DFT results

r²SCAN+U predicts that Ba2NiTe3O12 (R-3m) has a B_0 of 92 GPa.
DFT (r2SCAN) gives CaBiO3 (Pnma) a Bi–O nearest-neighbor distance of 2.07 Å and a Ca–O nearest-neighbor distance of 2.29 Å.
r²SCAN+U gives PbVWO6 (C2) a W 5d orbital occupancy per atom of 2.9, a mean energy of the filled tungsten 5d states measured from the valence band edge of -5.62 eV, an O 2p orbital occupancy per atom of 4.9 and a mean energy of the filled oxygen 2p states measured from the valence band edge of -3.84 eV.
r²SCAN+rVV10 gives Cs2HgTeBr6 (Fm-3m) an EFG tensor eigenvalue V_zz for Cs of 0.00 ×10²¹ V/m², an EFG tensor eigenvalue V_zz for Hg of 0.00 ×10²¹ V/m², an EFG tensor eigenvalue V_zz for Te of 0.00 ×10²¹ V/m², an EFG tensor eigenvalue V_zz for Br of 38.5 ×10²¹ V/m², a η_Q(Br) of 0.00 and an absolute value of the nuclear quadrupole coupling constant of bromine of 288 MHz.
DFT (r2SCAN) predicts that HoCuAl (P-62m) has a Ho 5d partial density of states at the Fermi level per eV per Ho atom of 0.88, a Cu 3d partial density of states at the Fermi level per eV per Cu atom of 0.094 and an Al 3p partial density of states at the Fermi level per eV per Al atom of 0.52.
r²SCAN+rVV10 shifted to the HSE06 gap gives ReClF3 (P-1) a refractive index for 589 nm light polarised at an angle of 29° to the b-axis of 1.90, a refractive index n at 41° from [100] (λ = 589 nm) of 2.19 and a refractive index n at 49° from [100] (λ = 589 nm) of 2.52.
DFT (r2SCAN) gives Ce2Ti2O5Se2 (I4/mmm) an E_form of -3.1 eV/atom.
r²SCAN+rVV10 predicts that Y6TcI10 (P-1) has a net magnetization of 0.0 μB per atom.
r²SCAN+rVV10 gives TlAgI3 (P2_1/m) a Tl 6s partial density of states at the Fermi level per eV per Tl atom of 0.017, a Tl 6p partial density of states at the Fermi level per eV per Tl atom of 0.037, an Ag 4d partial density of states at the Fermi level per eV per Ag atom of 0.24 and an I 5p partial density of states at the Fermi level per eV per I atom of 0.57.
r²SCAN+rVV10 predicts that Cs4InBr7 (C2) has a distance to the convex hull of 84 meV per atom, a cohesive energy E_c of 3.02 eV/atom and a density of 4.00 g/cm3.
DFT (r2SCAN) predicts that Nb2Cu2GeSi (P4mm) has a B_0 of 186 GPa.
r²SCAN+U predicts that MgNbMoO6 (P4_2nm) has a density of 5.08 g/cm3.
DFT (r2SCAN) predicts that MnFeRh4Ga2 (P4/mmm) has a volume magnetization μ_0M of 0.98 T and a DOS spin polarization at E_F of 42 %.
hybrid DFT (HSE06) predicts that BaSr3Sn2 (Pmc2_1) has a calculated VBM–CBM gap of 0.6 eV.
DFT (r2SCAN) gives MgAgGa2 (I4/mmm) an optical dielectric constant (real part, 633 nm) of -34 and an imaginary part of the relative permittivity at 633 nm of 24.
DFT (r2SCAN) predicts that Sr2Au4Sn3Sb (P-4m2) has an unscreened plasma frequency of 4.39 eV, a root-mean-square Fermi velocity of 7.13 ×10⁵ m/s, a ρλ of 19.4 ×10⁻¹⁶ Ω m², a lowest Drude plasma frequency of 3.29 eV, a largest intraband plasma frequency of 4.85 eV and a ρ × λ (best axis) of 15.9 ×10⁻¹⁶ Ω m².
DFT (r2SCAN) gives MgAg2Sn (P4/mmm) a L* of 86, an a* (CIELAB colour) of -1, a b* of -5 and a CIE 1976 a,b chroma of 5.
DFT (r2SCAN) gives YNi2Cu10 (Fmmm) a bare Drude plasma energy of 4.57 eV, a lowest bare plasma energy over all polarisations of 4.12 eV, a plasmonic quality factor −ε_1/ε_2 at 633 nm of 0.46, a solar absorptivity of the opaque material of 31 %, a daylight transmittance of a 10 nm film of 25 % and a hyperbolic bandwidth of 0.00 eV.
r²SCAN shifted to the HSE06 gap gives Lu(SeO3)F (P2_1/m) an index of refraction at 589 nm approximately perpendicular to the bc-plane of 1.64, a n_b(589 nm) of 1.77 and a n (λ = 589 nm, E at 7° to c) of 1.84.
r²SCAN+rVV10 gives Tl2HgSnCl4 (C2/m) a distance to the convex hull of 57 meV per atom, a cohesive energy E_c of 2.79 eV/atom, a density of 6.22 g/cm3 and a SOC-corrected formation energy of -0.966 eV/atom.
r²SCAN+U predicts that CuCo(SO4)2 (P21/c) has a B_0 of 69 GPa.
r²SCAN+rVV10 predicts that Ba11Ta6S26 (P1) has a C45 of 1.0 GPa, a C46 of -2.0 GPa and a C56 of 3.6 GPa.
DFT (r2SCAN) gives KMo2S4 (P2) a mean Bader basin volume V_Bader of K of 22.0 Å3, a mean Bader basin volume V_Bader of Mo of 12.5 Å3 and a mean Bader basin volume V_Bader of S of 25.0 Å3.
r²SCAN+rVV10 gives InTe2 (C2/m) a volume of 33 Å³/atom.
r²SCAN+rVV10 gives AuTa2S6 (C2/m) a C11 of 41.6 GPa, a C12 of 10.1 GPa, a C13 of 19.3 GPa, a C22 of 216 GPa, a C23 of 35.2 GPa and a C33 of 174 GPa.
r²SCAN shifted to the HSE06 gap predicts that CaCuV2O7 (P2/c) has a RI (long-wavelength limit) of 1.96, an electronic dielectric constant of 3.86, a real refractive index (589 nm) of 2.02, a long-wavelength birefringence of 0.208, an optical anisotropy Δn (589 nm) of 0.239 and an Abbe number (ν_d) of 25.
DFT (r2SCAN) gives Zr2PdN (Cmcm) a Zr 4d orbital occupancy per atom of 2.7, a barycentre of the filled part of the Zr 4d band referenced to the Fermi energy of -2.72 eV, a Pd 4d orbital occupancy per atom of 9.2, a barycentre of the filled part of the Pd 4d band referenced to the Fermi energy of -3.32 eV, a N 2p orbital occupancy per atom of 4.1 and a barycentre of the filled part of the N 2p band referenced to the Fermi energy of -5.04 eV.
DFT (r2SCAN) predicts that Sc4CS (Imma) has a L* of 69, an a* (CIELAB colour) of 0.00, a b* of 8 and a CIE 1976 a,b chroma of 8.
DFT (r2SCAN) predicts that Cs2SnP4O13 (P-1) has an average Cs Bader charge of 0.92 e, an average Sn Bader charge of 2.74 e, an average P Bader charge of 3.87 e and an average O Bader charge of -1.54 e.
r²SCAN+rVV10 gives Cs3H2Br (P-3m1) an average Cs Bader charge of 0.79 e, an average H Bader charge of -0.77 e and an average Br Bader charge of -0.83 e.
r²SCAN+U predicts that MgV4O10 (Pmm2) has a highest spin moment in any atom-centred sphere of 0.70 μB and an E(best non-AM order) − E(best AM order) of -2.4 meV per magnetic atom.
r²SCAN+rVV10 gives C12H18S6 (R-3) a C 2p orbital occupancy per atom of 3.1, a H 1s orbital occupancy per atom of 0.7, a mean energy of the filled hydrogen 1s states measured from the valence band edge of -5.74 eV, a S 3p orbital occupancy per atom of 4.3 and a mean energy of the filled sulfur 3p states measured from the valence band edge of -2.54 eV.